MgAs2 (space group I4122, tetragonal), free holes by r²SCAN+SOC → Seebeck coefficient at 300 K and a carrier concentration of 1e+18 cm⁻³ 384 uV/K, Seebeck coefficient at 300 K and a carrier concentration of 1e+19 cm⁻³ 197 uV/K, Seebeck coefficient at 300 K and a carrier concentration of 1e+20 cm⁻³ 68 uV/K, Seebeck coefficient at 300 K and a carrier concentration of 1e+21 cm⁻³ 49 uV/K
HfCuGe2 (space group P4/nmm, tetragonal) by PBEsol+SOC → ħω_ph at 50% of cumulative ρ(77 K) 15 meV
Hf2TiPd4Sb4 (space group I-42m) by r²SCAN (remark: signs depend on the cell's orientation) → e14 0.01 C/m2, e36 0.05 C/m2
AgMgGaF6 (space group P-31c, trigonal) by r²SCAN → mean vibrational wavenumber of the Ag sublattice 81 1/cm, mean vibrational wavenumber of the Mg sublattice 344 1/cm, mean vibrational wavenumber of the Ga sublattice 255 1/cm, mean vibrational wavenumber of the F sublattice 308 1/cm
MgZn2WN4 (space group I-42m, tetragonal) by r²SCAN (remark: signs depend on the cell's orientation) → optical-phonon contribution to the Pockels tensor element r63 0.53 pm/V, optical-phonon contribution to the Pockels tensor element r41 0.29 pm/V
Sr2Bi2O7 (space group Imma, orthorhombic), at 300 K by r²SCAN → κph 2.0 W/(m K), kL (no isotope scattering) 2.0 W/(m K), lattice thermal conductivity at a grain size of 100 nm 1.5 W/(m K), lattice contribution to the thermal diffusivity 0.90 mm²/s, volumetric heat capacity at constant volume 2.25 MJ/(m³ K), heat-capacity-weighted phonon–phonon linewidth in per cent of frequency 5.8
Sr4RhNbO8 (space group Cmmm, orthorhombic) by r²SCAN → rms atomic displacement of strontium per Cartesian direction at 0 K 0.041 Å, rms atomic displacement of rhodium per Cartesian direction at 0 K 0.028 Å, rms atomic displacement of niobium per Cartesian direction at 0 K 0.030 Å, rms atomic displacement of oxygen per Cartesian direction at 0 K 0.060 Å
β-selenious anhydride, free holes by r²SCAN+SOC → Seebeck coefficient at 600 K and a carrier concentration of 1e+18 cm⁻³ 735 uV/K, Seebeck coefficient at 600 K and a carrier concentration of 1e+19 cm⁻³ 536 uV/K, Seebeck coefficient at 600 K and a carrier concentration of 1e+20 cm⁻³ 341 uV/K, Seebeck coefficient at 600 K and a carrier concentration of 1e+21 cm⁻³ 166 uV/K
Ca2GeP2 (space group Cmc21, orthorhombic) by r²SCAN → frequency of the highest polar LO mode 362 1/cm
YAlWO6 (space group P-31c, trigonal), at 300 K by r²SCAN → phonon thermal conductivity along the a axis 7.3 W/(m K), lattice thermal conductivity κl in the b direction 7.3 W/(m K), LTC along the c-axis 5.5 W/(m K)
Ba4Si2Te5Se3 (space group P1, triclinic) by HSE06 → ion-clamped dielectric constant 5.85, optical index n 2.42, optical birefringence 0.074, sub-gap reflectivity R 0.172, electronic polarisability 70.7 Å³ per formula unit
Cu2ScCrO4 (space group P-3m1, trigonal) by r²SCAN+U → axial strain εa (%) at a volume strain of 1% 0.44, percent change in lattice parameter c per 1% change in volume 0.12
Ba2SrB2S6 (space group C2/m, monoclinic) by r²SCAN+rVV10 (remark: without LO-TO splitting) → highest optical phonon frequency at Γ 844 1/cm
Np (space group Pnma) by PBEsol+SOC → temperature coefficient of resistivity at 300 K 0.35 % per K, electrical resistivity at 77 K 18 μΩ cm, ρ_wire (8 nm, 300 K, best of three axes) 100 μΩ cm, 300 K current-weighted mean free path of conduction electrons 1.6 nm, Drude lifetime τD at T = 300 K 12 fs, electronic thermal conductivity LσT at 300 K (Wiedemann–Franz) 7.5 W/(m K)
K2ZnGe2O6 (space group C2221, orthorhombic) by r²SCAN → ΔHf -1.91 eV per atom
BaMg2Hf2O7 (space group I4/mmm, tetragonal), at 300 K by r²SCAN → phonon thermal conductivity along the a axis 5.1 W/(m K), lattice thermal conductivity κl in the b direction 5.1 W/(m K), LTC along the c-axis 1.8 W/(m K)
Ho(TeO3)Cl (space group Pnma, orthorhombic), at 600 K by r²SCAN → lattice thermal conductivity along the a axis within a single 100 nm grain 0.49 W/(m K), κL ∥ b (within one 100 nm grain) 1.3 W/(m K), intragrain lattice thermal conductivity along c for a grain size of 100 nm 0.90 W/(m K)
Cs3SbS3 (space group P213, cubic) by r²SCAN+rVV10 (remark: without LO-TO splitting) → highest optical phonon frequency at Γ 341 1/cm
wurtzite MgTe (space group P63mc) by r²SCAN+rVV10 → mass-specific heat capacity at 300 K 0.309 J/g·K
orpiment (diarsenic trisulfide) (space group P21/c, monoclinic) by r²SCAN+rVV10 → vibrational free energy at 50 K 38 meV per atom, vibrational free energy at 100 K 34 meV per atom, vibrational free energy at 200 K 17 meV per atom, vibrational free energy at 298 K -11 meV per atom, vibrational free energy at 600 K -137 meV per atom, vibrational free energy at 1000 K -363 meV per atom
ordered Mg0.5Cd0.5Te (space group P3m1, trigonal) by r²SCAN → slope of the VB edge energy vs. temperature at T = 300 K in a fixed cell 0.29 meV/K, zero-point shift ΔE_VBM without lattice expansion 35 meV, fixed-lattice ΔE_VBM(300 K) 105 meV
WNiP (space group P-62m, hexagonal) by r²SCAN → plasma frequency 2.9 eV, rms electron speed at EF 0.21 ×10⁶ m/s, density of states at the Fermi level for both spins 0.93 per eV per atom, electron-phonon coupling parameter λep 0.92, electron-phonon coupling parameter for transport 0.87, phonon energy ħω where cumulative λtr(ω) reaches λtr/2 16 meV
Sr2AgCuSe2F2 (space group P-4m2, tetragonal), mobile electrons by r²SCAN+SOC → peak relaxation-time-normalized power factor at 300 K 2.2 ×10¹⁰ W/(m K² s), peak relaxation-time-normalized power factor at 600 K 6.0 ×10¹⁰ W/(m K² s), peak relaxation-time-normalized power factor at 900 K 10 ×10¹⁰ W/(m K² s)
AgNiF6 (space group R-3, rhombohedral) by r²SCAN+U → rms atomic displacement of silver per Cartesian direction at 298 K 0.086 Å, rms atomic displacement of nickel per Cartesian direction at 298 K 0.085 Å, rms atomic displacement of fluorine per Cartesian direction at 298 K 0.119 Å
V2O2(CN2) (space group P-3m1, trigonal), at 300 K by r²SCAN → lattice thermal conductivity along the a axis within a single 100 nm grain 8.7 W/(m K), κL ∥ b (within one 100 nm grain) 8.7 W/(m K), intragrain lattice thermal conductivity along c for a grain size of 100 nm 6.8 W/(m K)
Rb2Cu(H2P2O7)2·2H2O (space group P-1, triclinic) by r²SCAN → mean atomic volume 12.2 Å³/atom
MgCoAs2O7 (space group P21/c) by HSE06 → ion-clamped dielectric constant 3.09, optical index n 1.76, optical birefringence 0.033, sub-gap reflectivity R 0.075, electronic polarisability 13.1 Å³ per formula unit
ZrGe2O6 (space group C2/c, monoclinic) by r²SCAN → mean vibrational wavenumber of the Zr sublattice 233 1/cm, mean vibrational wavenumber of the Ge sublattice 302 1/cm, mean vibrational wavenumber of the O sublattice 469 1/cm
Ba2SnTe3 (space group P-3m1, trigonal) by r²SCAN+rVV10 → constant-volume specific heat capacity at 298 K 0.190 J/g·K
KGdTe2 (space group R-3m, rhombohedral) by r²SCAN+rVV10 and PBEsol → εs 13.0
BaPdTe (space group I41md, tetragonal), mobile electrons by HSE06+SOC → Seebeck coefficient at 600 K and a carrier concentration of 1e+18 cm⁻³ -755 uV/K, Seebeck coefficient at 600 K and a carrier concentration of 1e+19 cm⁻³ -557 uV/K, Seebeck coefficient at 600 K and a carrier concentration of 1e+20 cm⁻³ -360 uV/K, Seebeck coefficient at 600 K and a carrier concentration of 1e+21 cm⁻³ -168 uV/K
Sc2Se3 (space group Fddd), holes by HSE06+SOC → peak relaxation-time-normalized power factor at 300 K 4.9 ×10¹⁰ W/(m K² s), peak relaxation-time-normalized power factor at 600 K 13 ×10¹⁰ W/(m K² s), peak relaxation-time-normalized power factor at 900 K 22 ×10¹⁰ W/(m K² s)